Calculated properties

| Compound | Space group | Case | Method | Remark | Result |
|---|---|---|---|---|---|
| InCu₃ | P-6m2, no. 187 | - | vdW-DF-C09 | doubtful | density of states within about 0.2 eV of the Fermi level 0.253 states/eV per atom |
| LaIrAl5 | P4/mmm | - | LDA (VWN)+SOC | - | density of states within about 0.2 eV of the Fermi level 0.277 states/eV per atom |
| YLuZr | P3m1, no. 156 | - | r²SCAN | - | density of states within about 0.2 eV of the Fermi level 1.347 states/eV per atom; mean Fermi velocity 2.517 10⁵ m/s; Drude plasma energy (mean over directions) 3.301 eV; Drude plasma energy (in the basal plane) 3.623 eV; Drude plasma energy (along c) 2.538 eV; resistivity times mean free path, ρλ (mean over directions) 13.98 10⁻¹⁶ Ω m² |
| LaCo₂B₂ | Fddd, no. 70 | - | r2SCAN+rVV10 | doubtful: the average over energy may be far from the value at the Fermi level itself, and can even change the other way | density of states within about 0.2 eV of the Fermi level 0.435 states/eV per atom |
| Nb₃Ru₂Mo₂ | R-3m, no. 166 | - | r²SCAN | - | density of states within about 0.2 eV of the Fermi level 0.894 states/eV per atom |
| Co₃Ge | Pm-3m, no. 221 | - | LAK | - | density of states within about 0.2 eV of the Fermi level 1.079 states/eV per atom; mean Fermi velocity 3.074 10⁵ m/s; spin polarisation near the Fermi level -72.43 %; largest spin moment on one atom 1.990 μB |
| V₂Au | C2/m, no. 12 | -2.4% axial strain in the [001] direction | optB86b-vdW | - | density of states within about 0.2 eV of the Fermi level 1.028 states/eV per atom |
| Co₃PtMn₄ | Im-3m, no. 229 | - | MS0 | - | density of states within about 0.2 eV of the Fermi level 0.632 states/eV per atom; spin polarisation near the Fermi level 77.65 %; largest spin moment on one atom 3.281 μB |
| SiRu₂O₆ | P-31m, no. 162 | - | r²SCAN | - | density of states within about 0.2 eV of the Fermi level 0.371 states/eV per atom; spin polarisation near the Fermi level 88.97 %; largest spin moment on one atom 0.727 μB |
| LaPtAs | I4₁md, no. 109 | - | LDA+SOC | - | density of states within about 0.2 eV of the Fermi level 0.511 states/eV per atom |
| TiAgCu₄ | F-43m, no. 216 | - | r2SCAN+SOC | - | density of states within about 0.2 eV of the Fermi level 0.658 states/eV per atom |
| TiAl3 | Pm-3m | on the lattice of TiRu3 | r²SCAN | - | density of states within about 0.2 eV of the Fermi level 0.503 states/eV per atom; mean Fermi velocity 5.699 10⁵ m/s |
| Pt2Si | I4/mmm | - | rev-vdW-DF2 | - | density of states within about 0.2 eV of the Fermi level 0.257 states/eV per atom; mean Fermi velocity 10.27 10⁵ m/s |
| HfIrPtNi | Pmmm, no. 47 | using the TiIrPtNi cell parameters | LDA | - | density of states within about 0.2 eV of the Fermi level 0.712 states/eV per atom; mean Fermi velocity 3.246 10⁵ m/s; largest spin moment on one atom 0.000 μB |
| PtCu3 | C2/m | - | r2SCAN+SOC | - | density of states within about 0.2 eV of the Fermi level 0.362 states/eV per atom; mean Fermi velocity 6.429 10⁵ m/s |
| MgAgAs | P4/nmm, no. 129 | using the MgAgSb cell parameters | HSE06 | - | density of states within about 0.2 eV of the Fermi level 0.061 states/eV per atom |
| Cu3AsS4 | I-42m | +3% uniaxial strain along [100] | PBEsol | - | density of states within about 0.2 eV of the Fermi level 0.198 states/eV per atom; energy relative to the unstrained cell 2.953 meV/atom; uniaxial stress, positive in tension 1.801 GPa |
| ordered W₀.₃₇₅Mo₀.₆₂₅ | C2, no. 5 | using the Ta₃Mo₅ cell parameters | HSE06 | - | density of states within about 0.2 eV of the Fermi level 0.436 states/eV per atom |
| TiMoSe₃Te | P3m1, no. 156 | - | rev-vdW-DF2 | - | density of states within about 0.2 eV of the Fermi level 0.423 states/eV per atom; shear modulus (Hill average) 22.54 GPa; Young's modulus (Hill average) 57.59 GPa; elastic constant C11 131.2 GPa; elastic constant C12 40.30 GPa; elastic constant C13 13.79 GPa |
| WRuIr₂ | Cmcm, no. 63 | - | HSE06 | - | density of states within about 0.2 eV of the Fermi level 0.314 states/eV per atom |
| Y₂Ni₂Te | P-6m2, no. 187 | (0001) biaxial strain, ε = +2% | PBEsol | - | density of states within about 0.2 eV of the Fermi level 1.188 states/eV per atom; energy relative to the unstrained cell 6.201 meV/atom; mean in-plane stress, positive in tension 2.478 GPa |
| VW | Cmme | - | r²SCAN | - | density of states within about 0.2 eV of the Fermi level 0.776 states/eV per atom; mean Fermi velocity 4.834 10⁵ m/s; shear modulus (Hill average) 102.8 GPa; Young's modulus (Hill average) 271.5 GPa; Poisson's ratio (Hill average) 0.321; longitudinal speed of sound in a polycrystal 5.418 km/s |
| Ti2PdN | P63/mmc | - | LDA | - | density of states within about 0.2 eV of the Fermi level 0.820 states/eV per atom |
| alpha-titanium | P6₃/mmc, no. 194 | +4.5% shear, axes [11-20] and [1-100] | TM | - | density of states within about 0.2 eV of the Fermi level 1.105 states/eV per atom; mean Fermi velocity 2.786 10⁵ m/s; energy relative to the unstrained cell 6.363 meV/atom; shear stress 2.180 GPa |
| PtPbBiO₆ | P312, no. 149 | (0001) biaxial strain, ε = +2.4% | HSE06 | - | density of states within about 0.2 eV of the Fermi level 0.279 states/eV per atom; energy relative to the unstrained cell 12.13 meV/atom; mean in-plane stress, positive in tension 5.913 GPa |
| ordered Sn₀.₃₇₅Si₀.₁₂₅Ge₀.₅ | Cm, no. 8 | -3% axial strain in the [001] direction | vdW-DF3-opt2 | - | density of states within about 0.2 eV of the Fermi level 0.106 states/eV per atom |
| TiMoGe | Pmm2, no. 25 | using the TiNbGe cell parameters | WC | - | density of states within about 0.2 eV of the Fermi level 0.571 states/eV per atom |
| Ti2AgIn | P4/mmm | - | r²SCAN | - | density of states within about 0.2 eV of the Fermi level 0.602 states/eV per atom; mean Fermi velocity 4.197 10⁵ m/s; spin polarisation near the Fermi level 25.13 %; largest spin moment on one atom 0.885 μB |
| RuRh₄Ga₅ | P4/mmm, no. 123 | using the RuRh₄Al₅ cell parameters | PBEsol+SOC | - | density of states within about 0.2 eV of the Fermi level 0.271 states/eV per atom |
| Y2N | R-3m | - | PBEsol+U | - | density of states within about 0.2 eV of the Fermi level 0.891 states/eV per atom; mean Fermi velocity 2.751 10⁵ m/s |
| Si₂CGe | Pmn2₁, no. 31 | -1.2% axial strain in the [010] direction | LDA | - | density of states within about 0.2 eV of the Fermi level 0.157 states/eV per atom; energy relative to the unstrained cell 1.212 meV/atom; uniaxial stress, positive in tension -2.156 GPa |
| LaAu₂Ge₂ | I4/mmm, no. 139 | - | PBEsol | - | density of states within about 0.2 eV of the Fermi level 0.287 states/eV per atom |